Calculated properties

Formula, Symmetry, System, Method, Remark, Result
2H-MoSe2, -, K on the Mo site (K_Mo), DD-RSH-CAM, -, zero phonon line (hole capture at charge -2) 0.75 eV; relaxation energy (hole capture at charge -2) 0.04 eV; emission peak if radiative (hole capture at charge -2) 0.71 eV; emission width at 300 K (hole capture at charge -2) 0.11 eV
ordered Ga0.25Al0.75P, P-43m, "Na on the Al site (Na_Al), an ordered alloy", HSE06 hybrid DFT, -, zero phonon line (electron capture at charge -1) 1.22 eV; relaxation energy (electron capture at charge -1) 0.33 eV; mean phonon energy (electron capture at charge -1) 35 meV; lower bound on the Huang Rhys factor (electron capture at charge -1) 9.4; classical barrier to nonradiative capture (electron capture at charge -1) 0.61 eV; emission peak if radiative (electron capture at charge -1) 0.90 eV
cubic ZnS, -, In on the Zn site (In_Zn), HSE06 hybrid DFT, a lower state may be missing; a charge may not be stable; this method missed its lab check on levels, zero phonon line (hole capture at charge 0) 3.20 eV; relaxation energy (hole capture at charge 0) 0.67 eV; mean phonon energy (hole capture at charge 0) 35 meV; lower bound on the Huang Rhys factor (hole capture at charge 0) 19.1; classical barrier to nonradiative capture (hole capture at charge 0) 2.41 eV; emission peak if radiative (hole capture at charge 0) 2.53 eV
ordered Hf0.5Zr0.5O2, P-1, "Re on the Hf site (Re_Hf), an ordered alloy", DD-RSH-CAM, -, zero phonon line (hole capture at charge 0) 3.35 eV; relaxation energy (hole capture at charge 0) 1.44 eV; mean phonon energy (hole capture at charge 0) 60 meV; lower bound on the Huang Rhys factor (hole capture at charge 0) 23.9; classical barrier to nonradiative capture (hole capture at charge 0) 0.63 eV; emission peak if radiative (hole capture at charge 0) 1.90 eV
MgZnSe2, P-4m2, "Ti on Zn's site, an ordered alloy", r2SCAN+rVV10 with HSE06 band edges, this method missed its lab check on levels, zero phonon line (hole capture at charge 0) 1.86 eV; relaxation energy (hole capture at charge 0) 0.41 eV; mean phonon energy (hole capture at charge 0) 27 meV; lower bound on the Huang Rhys factor (hole capture at charge 0) 14.9; classical barrier to nonradiative capture (hole capture at charge 0) 1.30 eV; emission width at 300 K (hole capture at charge 0) 0.36 eV
tetragonal BaTiO3, -, K in an interstitial position (K_i), DD-RSH-CAM, the perfect host is probably unstable at 0 K; a lower state may be missing; this method missed its lab check on levels, zero phonon line (hole capture at charge 0) 3.69 eV; relaxation energy (hole capture at charge 0) 1.24 eV; mean phonon energy (hole capture at charge 0) 79 meV; lower bound on the Huang Rhys factor (hole capture at charge 0) 15.7; classical barrier to nonradiative capture (hole capture at charge 0) 1.21 eV; emission peak if radiative (hole capture at charge 0) 2.45 eV
ordered Mg0.75Cd0.25Te, P-43m, "K on the Cd site (K_Cd), an ordered alloy", DD-RSH-CAM, not converged with the cell's size; a lower state may be missing; this method missed its lab check on levels, zero phonon line (electron capture at charge 0) 2.54 eV; relaxation energy (electron capture at charge 0) 0.33 eV; mean phonon energy (electron capture at charge 0) 23 meV; classical barrier to nonradiative capture (electron capture at charge 0) 3.69 eV; emission peak if radiative (electron capture at charge 0) 2.21 eV; emission width at 300 K (electron capture at charge 0) 0.32 eV
ordered In0.25Al0.75As, P-43m, "B on the As site (B_As), an ordered alloy", DD-RSH-CAM, not converged with the cell's size, zero phonon line (electron capture at charge -1) 1.45 eV; relaxation energy (electron capture at charge -1) 0.24 eV; mean phonon energy (electron capture at charge -1) 39 meV; lower bound on the Huang Rhys factor (electron capture at charge -1) 6.2; classical barrier to nonradiative capture (electron capture at charge -1) 1.51 eV; emission peak if radiative (electron capture at charge -1) 1.20 eV